Calculated properties

## SnGe2Se2Te [Cmc21], (100) surface, 8.7 Å film
N12-SX results
calculated smallest direct gap: 1.256 eV

## Po3Bi2 [R-3m], sheet, 1 layer
HSE06+D3(BJ) results
calculated smallest direct gap: 1.052 eV